Calculated properties

1. Ag3BiSe3 (space group R3c): PBE mean electron effective mass 0.39 m_e